| Formula | Symmetry | Case | Theory | Remark | Result |
|---|---|---|---|---|---|
| Hg3Ga3Sb2AsTe3 | Cm | - | optB88-vdW | - | electronic density of states near the Fermi level (within about 0.4 eV) 0.072 states/eV per atom |
| In3SbS2 | Fmmm | - | revTPSS | - | electronic density of states near the Fermi level (within about 0.4 eV) 0.315 states/eV per atom |
| Ga2AlN2As | P3m1 | at 6 GPa | WC | - | electronic density of states near the Fermi level (within about 0.4 eV) 0.154 states/eV per atom |
| Rh2AlSi2 | C2/m | - | r2SCAN+rVV10 | - | electronic density of states near the Fermi level (within about 0.4 eV) 0.230 states/eV per atom |
| Li-Ca-Mg-Au compound LiCa2Mg3Au6 | Cmmm | - | SCAN | - | electronic density of states near the Fermi level (within about 0.4 eV) 0.326 states/eV per atom |
| ordered Ta0.5Nb0.5N | P31m | - | LDA (VWN) | doubtful | electronic density of states near the Fermi level (within about 0.4 eV) 0.126 states/eV per atom |
| La2PBr2 | C2/m | - | vdW-DF-cx | - | electronic density of states near the Fermi level (within about 0.4 eV) 0.311 states/eV per atom |
| Ag-Cu-Sn compound AgCuSn | Pmc21 | - | r2SCAN+D3(BJ) | - | electronic density of states near the Fermi level (within about 0.4 eV) 0.315 states/eV per atom |
| Nb-Mo compound NbMo3 | P4/mmm | - | TM | - | electronic density of states near the Fermi level (within about 0.4 eV) 0.538 states/eV per atom |
| MgPd2O3 (magnesium palladium oxide) | C2/m | on the lattice of MgNi2O3 | DFT (r2SCAN) | - | electronic density of states near the Fermi level (within about 0.4 eV) 0.390 states/eV per atom; ω_max(Γ) of the simulation cell 592.4 cm⁻¹ |
| Mo2Ru3RhSi2 (molybdenum ruthenium rhodium silicide) | I4mm | - | DFT (r2SCAN) | - | electronic density of states near the Fermi level (within about 0.4 eV) 0.451 states/eV per atom; ω_max(Γ) of the simulation cell 374.6 cm⁻¹ |
| PdZn5 | P2/m | - | rev-vdW-DF2 | - | electronic density of states near the Fermi level (within about 0.4 eV) 0.245 states/eV per atom |
| Cr-W-Pt-Pd compound CrWPt8Pd2 | Fmmm | - | DFT (LDA) | - | electronic density of states near the Fermi level (within about 0.4 eV) 1.113 states/eV per atom; spin polarisation near the Fermi level 10.73 %; maximum local spin moment 1.461 μB |
| Fe2Sb2O7 | C2/m | on the lattice of Fe2As2O7 | DFT (r2SCAN) | doubtful: it relaxed to a cell whose proportions differ from the given one's by over 8% | electronic density of states near the Fermi level (within about 0.4 eV) 0.269 states/eV per atom; spin polarisation near the Fermi level -85.26 %; maximum local spin moment 3.550 μB |
| Mg2Sc3TiC2Sn2 | Fmmm | - | DFT (LDA) | - | electronic density of states near the Fermi level (within about 0.4 eV) 0.378 states/eV per atom |
| HfZr2B2 (hafnium zirconium boride) | C2/m | - | vdW-DF3-opt1 | - | electronic density of states near the Fermi level (within about 0.4 eV) 0.654 states/eV per atom |
| MnZnGe (manganese zinc germanide) | I4/mmm | - | DFT (r2SCAN) | - | electronic density of states near the Fermi level (within about 0.4 eV) 0.381 states/eV per atom; spin polarisation near the Fermi level -18.07 %; ω_max(Γ) of the simulation cell 289.2 cm⁻¹; maximum local spin moment 2.655 μB |
| MgLaMn2Al | F222 | - | r2SCAN+SOC | - | electronic density of states near the Fermi level (within about 0.4 eV) 0.794 states/eV per atom; maximum local spin moment 2.211 μB; maximum absolute site-resolved orbital moment m_orb 0.007 μB |
| Co2Al2PbSi | Imma | - | DFT (PBEsol) | - | electronic density of states near the Fermi level (within about 0.4 eV) 0.449 states/eV per atom; spin polarisation near the Fermi level 9.01 %; Hill shear modulus 64.84 GPa; VRH Young's modulus 164.0 GPa; maximum local spin moment 0.511 μB; Poisson's ratio (Voigt–Reuss–Hill average) 0.265 |
| Sc2InAl | P4/mmm | - | hybrid DFT (HSE06) | - | electronic density of states near the Fermi level (within about 0.4 eV) 0.599 states/eV per atom; ω_max(Γ) of the simulation cell 293.3 cm⁻¹ |
| SrCaNi2Ag2Si4 | C222 | - | LDA (VWN) | - | electronic density of states near the Fermi level (within about 0.4 eV) 0.542 states/eV per atom |
| ordered Ba2Zn0.5Cd0.5 | Cmmm | - | DFT (PBEsol) | - | electronic density of states near the Fermi level (within about 0.4 eV) 1.005 states/eV per atom |
| Pt-In compound Pt3In | R-3m | - | DFT (LDA) | - | electronic density of states near the Fermi level (within about 0.4 eV) 0.663 states/eV per atom |
| VMoIr6 | Fm-3m | - | revTPSS | - | electronic density of states near the Fermi level (within about 0.4 eV) 0.763 states/eV per atom |